* wurtz-stannite Ag₂CdGeS₄: HISS calculated widest gap near the Fermi level 2.266 eV, calculated gap between filled and empty levels 2.266 eV; vs experiment: Ag2CdGeS4 (orthorhombic, Pna2_1, Pna21): band gap = 2.32 eV
* TiWCu, (100) film, about 8 Å thick (on the ordered crystal's own axes), with Ag for the outermost Cu: HSE12s calculated band gap 0.00 eV
* tetragonal CsAgO in I4/mmm, neutral cesium vacancy defect, 36-atom cell: HSE06 calculated widest gap near the Fermi level 2.531 eV, calculated gap between filled and empty levels 0.112 eV, net spin moment of the cell 1 μB, largest spin moment on one atom 0.200 μB
* orthorhombic Lu₂ZrTiO₇ in Imma: revTPSS mean electron effective mass 0.65 m_e